DFT results

hydrogen-passivated silicon (111) surface, reaction BCl3(g) + H* → BCl2* + HCl(g) (exchange with a surface group; the two bonds swap partners) at a surface Si atom, slab area 1.15 nm² per cell | r²SCAN+rVV10 (remark: its k-points omit Γ, so the gap may be too wide) | lowest unoccupied level of the slab (after the step, with any gaseous product gone, relative to vacuum) -3.85 eV
H/Ge(100)-(2×1) with H-Ge-Ge-H dimers, etch step (*Ge)2(*GeH)GeH + HF(g) → (*Ge)2(*GeH)GeF + H2(g) (HF replacing H), supercell cross-section 1.28 nm² | HSE06-D3(BJ)//r²SCAN+rVV10 (remark: its k-points omit Γ, so the gap may be too wide) | lowest unoccupied level of the slab (after the step, with any gaseous product gone, relative to vacuum) -3.66 eV
SiO2 (amorphous, F coverage 4.1 nm⁻²), etch step (*O)SiF3 + CF4(g) → *OCF3 + SiF4(g) (CF4 breaking the last Si-O back bond; once the site has reacted with 1 HF), reaction site: Si, initial bonds to F: 1.56, 1.57 and 1.57 Å, to O: 1.61 Å, bond broken: 1.61 Å, cell area: 1.45 nm² | HSE06-D3(BJ)//r²SCAN+rVV10 (remark: one edge is a state of the slab's back; one patch of a glass that a learned potential made; one site of one small amorphous model; the surface is metastable, as it has a lower form) | lowest unoccupied level of the slab (after the step, with any gaseous product gone, relative to vacuum) -2.20 eV